* Sr2VF6 in P21/c: r2SCAN+U V local moment 2.21 Bohr magnetons